DFT results

indium(III) antimonide-I by optB86b-vdW → theoretical band gap 0.00 eV [measured: band gap = 0.17 eV (ZnS type, 298 K)]
TlInP2Se6 (No. 2), based on the r²SCAN-rVV10 crystal structure by PBE0 (remark: it relaxed far from the starting structure) → theoretical band gap 2.80 eV
BiCdO2Cl (No. 11), based on the r²SCAN-rVV10 crystal structure by evGW0 → theoretical band gap 4.82 eV
zincblende gallium(III) antimonide, based on the r²SCAN-rVV10 crystal structure by DD-RSH-CAM with spin-orbit coupling → theoretical band gap 0.75 eV [measured: band gap = 0.68 eV (sphalerite, 298 K)]
delafossite copper(I) chromite by r2SCANh → theoretical band gap 2.92 eV [measured: band gap = 3.2 eV]
Cs2Hg3S4 (No. 72), based on the r²SCAN-rVV10 crystal structure by evGW0 → theoretical band gap 3.47 eV [measured: band gap = 2.81 eV (direct)]
B1 silver(I) chloride by vdW-DF3-opt2 → theoretical band gap 0.79 eV [measured: band gap = 3.2 eV (indirect)]
calcite-type ferric borate (No. 167) by HSEsol → theoretical band gap 3.65 eV